{"formula": "Ba₁₆GdSc₁₅O₄₀(100) surface", "sg": "Pm, no. 6", "xc": "DFT-r2SCAN", "surface formation energy [J m-2]": 0.89}
{"formula": "BaPdS₂", "sg": "Cmcm, no. 63", "case": "neutral S vacancy defect, S-rich", "xc": "DFT-r2SCAN", "formation enthalpy [eV]": 2.13}
{"formula": "Y₁₅Ga₃TeS₁₁(113̄) surface", "sg": "P1, no. 1", "xc": "RPBE", "remark": "on the first side of (11−3), N next to Y, H to Ga and Y", "RPBE activation energy for NH₃ dissociation from the gas phase [eV]": 0.16, "dissociation barrier of adsorbed NH₃ (RPBE) [eV]": 0.90, "DFT-RPBE transition state energy for dissociative chemisorption of NH₃ [eV]": 0.16, "RPBE dissociative adsorption energy of NH₃ (adjacent fragments) [eV]": -0.75}
{"formula": "TiVO4(OH)", "sg": "Pnma", "xc": "r²SCAN+U+rVV10", "V/N [Å3/atom]": 11.7}
{"formula": "Cu2Si2O5", "sg": "P1", "xc": "r²SCAN+U+rVV10", "G-modulus [GPa]": 25, "E [GPa]": 60}
{"formula": "Li3SbTe3", "sg": "P213", "xc": "r²SCAN+D4", "V/N [Å3/atom]": 26.7}
{"formula": "MgPt₄Sn₇", "sg": "P4̄3m, no. 215", "xc": "DFT-r2SCAN", "V/N [Å3/atom]": 22.1}
{"formula": "post-perovskite NaIrO₃", "xc": "DFT-r2SCAN", "B_0 [GPa]": 110}
{"formula": "Ba₂Nd₂Cd₂H", "sg": "P4̄m2, no. 115", "xc": "r²SCAN+rVV10", "calculated density [g/cm³]": 5.79, "decomposition energy ΔE_d (compound minus competing phases) [meV per atom]": 15, "DOS at E_F [per eV per atom]": 0.76}
{"formula": "GeSeS", "sg": "P1̄, no. 2", "xc": "r²SCAN+D4", "total magnetic moment per atom [μB/atom]": 0.00}
{"formula": "Na2BaCuGaSi3", "sg": "Pmn21", "xc": "DFT-HSE06", "computed band-gap energy [eV]": 0.61}
{"formula": "GaIrO₄(010) surface", "sg": "Cmmm, no. 65", "case": "slab: large", "xc": "DFT-r2SCAN", "adsorption energy of OOH calculated with the r²SCAN functional [eV]": 4.22}
{"formula": "Cs₂ZnZrSe₄", "sg": "Fddd, no. 70", "xc": "DFT-r2SCAN", "total magnetic moment per atom [μB/atom]": 0.00}
{"formula": "Sc₅Ti₄N₇", "sg": "Cm, no. 8", "xc": "DFT-r2SCAN", "ΔH_f [eV per atom]": -1.84}
{"formula": "Ba₃ZnOs₂O₉", "sg": "P3̄m1, no. 164", "xc": "DFT-r2SCAN", "B_0 [GPa]": 157}
{"formula": "BaLa₂Ga₃Al₂", "sg": "R3̄m, no. 166", "xc": "r²SCAN+rVV10", "calculated density [g/cm³]": 5.03, "cohesive energy of the solid [eV per atom]": 4.01, "DOS at E_F [per eV per atom]": 0.584}
{"formula": "monoclinic SrBiO₃", "xc": "DFT-PBEsol", "B_0 [GPa]": 118}
{"formula": "full-Heusler Co₂VSi(211) surface", "xc": "DFT-r2SCAN", "work function φ [eV]": 4.30}
{"formula": "LiGaO₂ (lithium gallate)", "sg": "Fd3̄m, no. 227", "case": "(100)-oriented surface", "xc": "DFT-r2SCAN", "surface formation energy [J m-2]": 0.90}
{"formula": "ordered Ta₁.₅Nb₁.₅Pb", "sg": "P4mm, no. 99", "xc": "DFT-r2SCAN", "total magnetic moment per atom [μB/atom]": 0.00}
{"formula": "NbMo₂O₆", "sg": "P4₂/mnm, no. 136", "xc": "DFT-r2SCAN", "calculated density [g/cm³]": 6.10, "decomposition energy ΔE_d (compound minus competing phases) [meV per atom]": 56, "cohesive energy of the solid [eV per atom]": 6.14}
{"formula": "Pr₃Si₂(101̄0) surface", "sg": "R3̄, no. 148", "xc": "DFT-PBEsol", "work function φ [eV]": 3.13}
{"formula": "silver subfluoride (Ag₂F)", "case": "(011̄1)-oriented surface", "xc": "DFT-r2SCAN", "remark": "on (01−11), next to Ag and F", "H₂ dissociated-state energy with the fragments next to each other (r2SCAN meta-GGA) [eV]": 0.17}
{"formula": "ordered PdSb₀.₅AsP₀.₅(001) surface", "sg": "P2₁, no. 4", "xc": "DFT-r2SCAN", "ΔE_ads of undissociated H₂S at the r²SCAN level [eV]": -0.20}